Q: What does r2SCAN give for Y2TaNbN4O2 in C2, #5?
A: The bulk modulus B_0 is 204 GPa.

Task: estimate the PET-MAD-S 1.6 (machine-learned potential) result for Pt2GeSi2 in P21/m, #11.
Answer: bulk modulus B_0 129 GPa

Q: What does PBEsol give for TaNb2VC2 in P3m1?
A: The bulk modulus B_0 is 238 GPa.

Task: estimate the PET-OMat-S (machine-learned potential) result for Fe2Co4CGe2 in I4/mmm, #139.
Answer: bulk modulus B_0 197 GPa

Task: estimate the PET-OMat-S (machine-learned potential) result for CuSbSe in P213.
Answer: bulk modulus B_0 66 GPa

Task: estimate the PET-OMAD-S+D3(BJ) (machine-learned potential) result for Mg2SnSiN4 in I-42m, #121.
Answer: bulk modulus B_0 158 GPa

Task: estimate the PBEsol result for MgLaCuGa2 in I-4m2, #119.
Answer: bulk modulus B_0 74 GPa

Q: What does PBEsol give for Ca4AuAgN2 in Amm2, #38?
A: The bulk modulus B_0 is 62 GPa.

Q: What does MACE-MPA-0 (machine-learned potential) give for In3As2Sb in Cmc21, #36?
A: The bulk modulus B_0 is 46 GPa.

Task: estimate the rVV10 result for PtTeSe4 in P-1, #2.
Answer: bulk modulus B_0 40 GPa

Q: What does PBEsol give for InGaAlAs3 in P3m1, #156?
A: The bulk modulus B_0 is 66 GPa.

Task: estimate the SevenNet-l3i5 (machine-learned potential) result for Ti2Rh5Si in Pbam.
Answer: bulk modulus B_0 203 GPa

Task: estimate the PBEsol result for europium hydride bromide in P4/nmm, #129.
Answer: bulk modulus B_0 41 GPa

Task: estimate the PBEsol result for In2AlGaP2As2 in P2, #3.
Answer: bulk modulus B_0 69 GPa

Task: estimate the r2SCAN result for Ba4Sr2N3H3 in C2/m, #12.
Answer: bulk modulus B_0 35 GPa

Q: What does r2SCAN+D3(BJ) give for Te2P2S in C2/m, #12?
A: The bulk modulus B_0 is 39 GPa.

Q: What does MEAM (force field) give for V2Pt in Fmmm, #69?
A: The bulk modulus B_0 is 195 GPa.

Q: What does r2SCAN give for BaHg2Ga3 in P6/mmm?
A: The bulk modulus B_0 is 46 GPa.

Q: What does MEAM (force field) give for Nb2Fe in I4/mmm?
A: The bulk modulus B_0 is 177 GPa.

Q: What does PBEsol give for Fr3KBrCl3 in Amm2, #38?
A: The bulk modulus B_0 is 14 GPa.

Task: estimate the PBEsol result for AgBS2 in P21.
Answer: bulk modulus B_0 45 GPa

Task: estimate the PBEsol result for SrAg2GaGe in I4mm, #107.
Answer: bulk modulus B_0 70 GPa

Q: What does PET-MAD-S 1.6 (machine-learned potential) give for WRh5 in Amm2, #38?
A: The bulk modulus B_0 is 257 GPa.

Q: What does PET-OMat-S (machine-learned potential) give for BaTlSb in P63mc?
A: The bulk modulus B_0 is 25 GPa.

Task: estimate the PET-MAD-S 1.6 (machine-learned potential) result for Ba5Ga2Al3Sn in P-6m2.
Answer: bulk modulus B_0 34 GPa

Q: What does PET-OMat-S (machine-learned potential) give for SrRhAs in P63/mmc, #194?
A: The bulk modulus B_0 is 67 GPa.

Task: estimate the r2SCAN result for RbLiH2Br4 in I222, #23.
Answer: bulk modulus B_0 12 GPa

Task: estimate the MACE-MPA-0 (machine-learned potential) result for HgZnSe2 in Pna21.
Answer: bulk modulus B_0 48 GPa

Task: estimate the rigid-ion Morse (force field) result for MgNd2TiO6 in P21/c, #14.
Answer: bulk modulus B_0 140 GPa

Task: estimate the SevenNet-l3i5 (machine-learned potential) result for Mg3HfTi2N6 in C2/m.
Answer: bulk modulus B_0 200 GPa

Task: estimate the PET-OMat-S (machine-learned potential) result for SrAu2Zn2 in P4/nmm, #129.
Answer: bulk modulus B_0 62 GPa

Q: What does GFN1-xTB (tight binding) give for Ge3C in Imm2?
A: The bulk modulus B_0 is 98 GPa.